Computed values

Formula & Case & Functional & Remark & ⁶⁷Zn C_Q [MHz] \\
\hline
amorphous InGaZnO4 of low density (5.24 g/cm³) & Zn atom (bonded to 4 O; 3.80 Å from the defect) at an O vacancy holding one H (charge +1; as H on metal; the missing O was bonded to 2 In and 1 Ga; nearest metals Ga at 1.8 Å, In at 2.3 Å, In at 2.4 Å, Ga at 3.3 Å and In at 3.4 Å) & HSE06 on r2SCAN geometries & such values missed their lab check; a learned potential made the glass & 26.5 \\